Simulation summary

monoclinic Hf2TiSe4Te2 in C2/m, isolated sheet, 1 ML; rev-vdW-DF2 (remark: doubtful); work function: 5.12 eV